DFT results

crystal; space group; system; theory; shortest Co–Co distance [angstrom]; minimum interatomic distance r_min for Co-Si pairs [angstrom]; shortest Si–Si distance [angstrom]
cubic cobalt disilicide; Fm-3m; randomly distributed Co_Si substitutional defects, starting from ferromagnetic order, with defects on 4% of silicon positions, or 2.9 out of 100 sites in the crystal; DFT (PBEsol); 2.26; 2.27; 2.61